According to r2SCAN-D4//ωB97X-D3(BJ), gaseous Ir(O)H (name: hydridooxoiridium) (remark: the singlet is spin-contaminated, so the true gap may differ much) has an E(singlet) − E(triplet) of 0.22 eV.
According to PBE0-D3(BJ)//ωB97X-D3(BJ), gaseous WF5⁻ (triplet, anion of: tungsten pentafluoride) (remark: the singlet is spin-contaminated, so the true gap is probably about twice this) has an E(singlet) − E(triplet) of 0.27 eV.
At the r2SCAN-D4//ωB97X-D3(BJ) level, gaseous CuS⁺ (triplet, cation of: copper monosulfide) (remark: the singlet is spin-contaminated, so the true gap is probably about twice this) shows an E(singlet) − E(triplet) of 0.30 eV.
According to PBE0-D3(BJ)//ωB97X-D3(BJ), gaseous MoCl3(NH2) (name: amidotrichloromolybdenum) (remark: the singlet is spin-contaminated, so the true gap is probably about twice this) has an E(singlet) − E(triplet) of 0.29 eV.